Computed values

HfTi2N3 (space group #139), neutral missing Ti atom, 30-atom cell, μi = μi(pure element)
functional: DFT (LDA)
remark: doubtful: it includes the strain energy of another functional's geometry
ΔEf: 3.50 eV

ordered Ge0.5Si0.5P (010) surface (space group #8), film 8.6 angstroms in thickness
functional: DFT (LDA)
remark: doubtful: it includes the strain energy of another functional's geometry
surface energy σ: 1.10 J/m^2

ordered Sn0.5Ge0.5Se0.5Te0.5 (space group #160)
functional: optB88-vdW
calculated largest eigenvalue gap in the neighborhood of the Fermi level: 0.629 eV
calculated energy separation between the highest filled and lowest empty states: 0.629 eV

CoAuSe4 (010) surface (space group #14), film 9.0 angstroms in thickness
functional: DFT-PBE
mean distance to the closest neighbouring atom: 2.423 angstrom
height difference between the highest and lowest nuclei in the film: 7.627 angstrom
shortest interatomic distance d_min: 2.307 angstrom

Zr5C2N3 (space group C2/m)
functional: DFT-PBE
density of states N(E) averaged over approximately EF ± 0.2 eV: 0.272 states/eV per atom

ordered Ge2.5Si0.5N4 (space group #82), neutral interstitial Si, 28-atom cell, μi = μi(pure element)
functional: TPSS
remark: doubtful: it includes the strain energy of another functional's geometry
ΔEf: 5.48 eV

Pb4CdS4Se (space group #8)
functional: DFT-PBE
remark: doubtful: it includes the strain energy of another functional's geometry
formation energy per atom: -0.59 eV/atom

zinc-blende aluminium phosphide
functional: GFN1-xTB (tight binding)
mean atomic volume: 21.5 A^3/atom

La2FeAlO6 (space group R-3), (11-20) surface, 8.3 Å film
functional: MACE-MPA-0 (machine-learned potential)
remark: not the ground state
surface energy σ: 0.94 J/m^2

Pb (space group Fm-3m)
functional: DFT-PBEsol
lattice constant a: 4.933 angstrom
mass per unit volume: 11.46 g cm⁻³
mean distance to the closest neighbouring atom: 3.488 angstrom
shortest interatomic distance d_min: 3.488 angstrom
observed: a = 4.94 Å (fcc, 293 K), density 11340 kg/m³, or 11.34 g/cm³ (sheet)

rock-salt indium(III) nitride, S substituting for N, sublattice concentration 1/16
functional: DFT-r2SCAN
density of states N(E) averaged over approximately EF ± 0.4 eV: 0.055 states/eV per atom

PdSe2 (space group Pa-3), (010) surface, 6.3 Å film
functional: DFT-r2SCAN
VBM depth below vacuum: 5.32 eV